{"formula": "CaMgPtSn", "sg": "Amm2", "xc": "r2SCAN meta-GGA", "formation energy from the elements [eV per atom]": -0.82}
{"formula": "ordered Rb0.5K0.5Te", "sg": "P-62m", "xc": "r2SCAN+rVV10", "formation energy from the elements [eV per atom]": -1.00}
{"formula": "RhFe3Ta2", "sg": "P63/mmc", "xc": "r2SCAN meta-GGA", "formation energy from the elements [eV per atom]": -0.16}
{"formula": "Ta2Cr3Fe", "sg": "R-3m", "xc": "r2SCAN meta-GGA", "formation energy from the elements [eV per atom]": 0.04}